First-principles data

Within r²SCAN+rVV10, an isolated Nb atom on bare Si(100) with tilted surface dimers in p(2×2) order is found to have a shortest interatomic distance to Si at the top of the lowest hopping barrier of 2.47 Å, a transition-state height above the clean surface's topmost atom, for the lowest-barrier hop of 1.20 Å, a Bader charge in the transition state (TS) of the easiest hop of 0.66 e and a size of the adatom's Hirshfeld spin moment at the activated state of the easiest hop of 2.55 μB.
Within r²SCAN+rVV10, a single Pd adatom on bare CoSi2(111), ending in a Si-Co-Si trilayer is found to have a shortest distance to an Si atom at the most stable adsorption site of 2.41 Å, an adsorption height at the most stable site, measured from the clean surface's topmost atom of 0.91 Å, a Bader charge in the ground-state adsorption site of -0.45 e and a magnitude of the adatom's Hirshfeld magnetic moment (spin only) at the lowest-energy site of 0.00 μB.